## free-standing monolayer h-BN with a single B vacancy whose 3 rim atoms are replaced by O, in a periodic sheet of 71 atoms
r²SCAN+rVV10 results
highest filled level relative to the vacuum: -6.14 eV
lowest empty level relative to the vacuum: -0.83 eV

## Fe adatom on free-standing single-layer hexagonal BN with an SW defect, where it lands from above, in a periodic sheet of 72 atoms
HSE06+rVV10 on r²SCAN+rVV10 geometries results
remark: the atom heals the defect
highest filled level relative to the vacuum (on the atom's side): -4.56 eV
lowest empty level relative to the vacuum (on the atom's side): -2.65 eV

## one Au atom on free-standing monolayer h-BN with a divacancy, where it lands, in a periodic sheet of 70 atoms
HSE06+rVV10 on r²SCAN+rVV10 geometries results
highest filled level relative to the vacuum (on the atom's side): -6.22 eV
lowest empty level relative to the vacuum (on the atom's side): -5.08 eV

## Pt single atom on pristine GaS monolayer, free-standing, where it lands, in a periodic sheet of 64 atoms
r²SCAN+rVV10 results
highest filled level relative to the vacuum (on the atom's side): -6.32 eV
lowest empty level relative to the vacuum (on the atom's side): -4.33 eV

## isolated Cr atom on suspended defect-free single-layer h-BN, strained 4% biaxially in tension, where it lands, in a periodic sheet of 72 atoms
HSE06+rVV10 on r²SCAN+rVV10 geometries results
highest filled level relative to the vacuum (on the atom's side): -4.00 eV
lowest empty level relative to the vacuum (on the atom's side): -1.70 eV

## single Ir atom on freestanding 1H-WSe<sub>2</sub> monolayer with one Se vacancy in the top Se layer, where it lands from above, in a periodic sheet of 80 atoms
HSE06+rVV10 on r²SCAN+rVV10 geometries results
highest filled level relative to the vacuum (on the atom's side): -5.33 eV
lowest empty level relative to the vacuum (on the atom's side): -4.29 eV

## single Ru atom on free-standing monolayer 1H-MoS<sub>2</sub> with a V_MoS3 vacancy complex (one Mo and three neighbouring S, cut from the upper face), where it lands from above, in a periodic sheet of 77 atoms
r²SCAN+rVV10 results
highest filled level relative to the vacuum (on the atom's side): -5.78 eV
lowest empty level relative to the vacuum (on the atom's side): -5.29 eV

## one K atom on a free-standing 1H-MoS<sub>2</sub> monolayer with an S tetravacancy, two adjacent sites vacant in both the top and bottom faces, where it lands, in a periodic sheet of 77 atoms
r²SCAN+rVV10 results
highest filled level relative to the vacuum (on the atom's side): -4.87 eV
lowest empty level relative to the vacuum (on the atom's side): -4.27 eV

## one Li atom on free-standing pristine monolayer 1T-ZrS2, where it lands, in a periodic sheet of 48 atoms
r²SCAN+rVV10 results
remark: the spin state depends on the k-mesh
highest filled level relative to the vacuum (on the atom's side): -4.92 eV
lowest empty level relative to the vacuum (on the atom's side): -4.84 eV

## one Sn atom on free-standing monolayer GaS with one S vacancy in the upper face, where it lands from above, in a periodic sheet of 63 atoms
HSE06+rVV10 on r²SCAN+rVV10 geometries results
highest filled level relative to the vacuum (on the atom's side): -5.92 eV
lowest empty level relative to the vacuum (on the atom's side): -4.66 eV

## one Re atom on a perfect hexagonal SiO<sub>2</sub> bilayer sheet without a substrate, where it lands, in a periodic sheet of 84 atoms
r²SCAN+rVV10 results
highest filled level relative to the vacuum (on the atom's side): -4.80 eV
lowest empty level relative to the vacuum (on the atom's side): -2.79 eV

## single Ir atom on freestanding pristine monolayer 1H-MoSe<sub>2</sub>, where it lands, in a periodic sheet of 81 atoms
HSE06+rVV10 on r²SCAN+rVV10 geometries results
highest filled level relative to the vacuum (on the atom's side): -5.35 eV
lowest empty level relative to the vacuum (on the atom's side): -4.40 eV

## individual Pd atom on a free-standing 1H-MoTe<sub>2</sub> membrane with a single-atom Mo vacancy, where it lands, in a periodic sheet of 62 atoms
HSE06+rVV10 on r²SCAN+rVV10 geometries results
highest filled level relative to the vacuum (on the atom's side): -5.04 eV
lowest empty level relative to the vacuum (on the atom's side): -4.33 eV

## single Hf adatom on a free-standing pristine 1T-PtSe<sub>2</sub> monolayer, where it lands, in a periodic sheet of 48 atoms
HSE06+rVV10 on r²SCAN+rVV10 geometries results
highest filled level relative to the vacuum (on the atom's side): -5.76 eV
lowest empty level relative to the vacuum (on the atom's side): -4.38 eV

## single Hf atom on free-standing monolayer 1H-WS<sub>2</sub> with one S of the top layer substituted by O, where it lands from above, in a periodic sheet of 81 atoms
HSE06+rVV10 on r²SCAN+rVV10 geometries results
highest filled level relative to the vacuum (on the atom's side): -4.38 eV
lowest empty level relative to the vacuum (on the atom's side): -3.64 eV

## single Ir atom on freestanding pristine monolayer 1H-WS<sub>2</sub>, where it lands, in a periodic sheet of 81 atoms
HSE06+rVV10 on r²SCAN+rVV10 geometries results
highest filled level relative to the vacuum (on the atom's side): -5.56 eV
lowest empty level relative to the vacuum (on the atom's side): -4.56 eV

## one cobalt atom on free-standing monolayer 1H-WS<sub>2</sub> with a vacancy of one tungsten and all its six sulfur neighbours, where it lands, in a periodic sheet of 74 atoms
r²SCAN+rVV10 results
highest filled level relative to the vacuum (on the atom's side): -5.77 eV
lowest empty level relative to the vacuum (on the atom's side): -5.33 eV

## one Ni atom on free-standing monolayer h-BN with a four-atom hole (one N and its three neighbours) whose 6 rim atoms are replaced by O, where it lands, in a periodic sheet of 68 atoms
HSE06+rVV10 on r²SCAN+rVV10 geometries results
highest filled level relative to the vacuum (on the atom's side): -3.35 eV
lowest empty level relative to the vacuum (on the atom's side): -1.66 eV

## single Ca atom on freestanding pristine monolayer 1H-WSe<sub>2</sub>, where it lands, in a periodic sheet of 81 atoms
HSE06+rVV10 on r²SCAN+rVV10 geometries results
remark: the spin state depends on the k-mesh
highest filled level relative to the vacuum (on the atom's side): -3.56 eV
lowest empty level relative to the vacuum (on the atom's side): -3.25 eV

## one cesium atom on free-standing monolayer 1H-MoS<sub>2</sub> with a vacancy of one molybdenum and all its six sulfur neighbours, where it lands, in a periodic sheet of 74 atoms
r²SCAN+rVV10 results
highest filled level relative to the vacuum (on the atom's side): -5.10 eV
lowest empty level relative to the vacuum (on the atom's side): -4.75 eV

## one Pd atom on free-standing pristine monolayer 1H-WSe2, at 4% biaxial tension, where it lands, in a periodic sheet of 81 atoms
r²SCAN+rVV10 results
highest filled level relative to the vacuum (on the atom's side): -5.21 eV
lowest empty level relative to the vacuum (on the atom's side): -4.18 eV

## lone vanadium atom on a free-standing one-layer 1H-MoS<sub>2</sub> membrane with one vacant S column (two S atoms missing), where it lands, in a periodic sheet of 79 atoms
r²SCAN+rVV10 results
highest filled level relative to the vacuum (on the atom's side): -5.43 eV
lowest empty level relative to the vacuum (on the atom's side): -4.50 eV

## Ir adatom on monolayer 1H-MoS<sub>2</sub> (free-standing, one S vacancy in the upper face) under 4% biaxial tension, where it lands from above, in a periodic sheet of 80 atoms
HSE06+rVV10 on r²SCAN+rVV10 geometries results
highest filled level relative to the vacuum (on the atom's side): -6.03 eV
lowest empty level relative to the vacuum (on the atom's side): -5.05 eV

## one Fe atom on free-standing monolayer 1H-WSe2 with one Se vacancy in the upper face, where it lands from above, in a periodic sheet of 80 atoms
r²SCAN+rVV10 results
highest filled level relative to the vacuum (on the atom's side): -4.41 eV
lowest empty level relative to the vacuum (on the atom's side): -3.97 eV

## one Ag atom on free-standing monolayer 1H-MoSe2 with O in place of one Se of the upper face, where it lands from above, in a periodic sheet of 81 atoms
r²SCAN+rVV10 results
highest filled level relative to the vacuum (on the atom's side): -4.43 eV
lowest empty level relative to the vacuum (on the atom's side): -4.03 eV

## one Bi atom on free-standing monolayer InSe with one Se vacancy in the upper face, where it lands from above, in a periodic sheet of 63 atoms
HSE06+rVV10 on r²SCAN+rVV10 geometries results
highest filled level relative to the vacuum (on the atom's side): -6.14 eV
lowest empty level relative to the vacuum (on the atom's side): -5.30 eV

## individual Al atom on a free-standing 1H-MoS<sub>2</sub> membrane with a single-atom Mo vacancy, where it lands, in a periodic sheet of 80 atoms
r²SCAN+rVV10 results
highest filled level relative to the vacuum (on the atom's side): -6.02 eV
lowest empty level relative to the vacuum (on the atom's side): -5.43 eV

## one Ti atom on free-standing pristine monolayer GaSe, where it lands, in a periodic sheet of 64 atoms
r²SCAN+rVV10 results
highest filled level relative to the vacuum (on the atom's side): -3.68 eV
lowest empty level relative to the vacuum (on the atom's side): -3.29 eV

## one Ta adatom on free-standing monolayer 1H-MoS<sub>2</sub> with a 21.8° pentagon-heptagon tilt boundary containing Mo-Mo bonds, where it lands, in a periodic sheet of 120 atoms
HSE06+rVV10 on r²SCAN+rVV10 geometries results
remark: the cell has a second, opposite boundary
highest filled level relative to the vacuum (on the atom's side): -5.69 eV
lowest empty level relative to the vacuum (on the atom's side): -4.93 eV

## single Mg atom on freestanding pristine monolayer 1H-WSe<sub>2</sub>, where it lands, in a periodic sheet of 81 atoms
r²SCAN+rVV10 results
highest filled level relative to the vacuum (on the atom's side): -4.50 eV
lowest empty level relative to the vacuum (on the atom's side): -3.62 eV

## 1T-ZrS<sub>2</sub> monolayer, free-standing, with one top-side S point vacancy and one Pd atom, where it lands from above, in a periodic sheet of 47 atoms
r²SCAN+rVV10 results
highest filled level relative to the vacuum (on the atom's side): -6.38 eV
lowest empty level relative to the vacuum (on the atom's side): -5.11 eV

## one Sb atom on a free-standing 1H-MoSe<sub>2</sub> monolayer with an Se tetravacancy, two adjacent sites vacant in both the top and bottom faces, where it lands, in a periodic sheet of 77 atoms
r²SCAN+rVV10 results
highest filled level relative to the vacuum (on the atom's side): -5.32 eV
lowest empty level relative to the vacuum (on the atom's side): -4.92 eV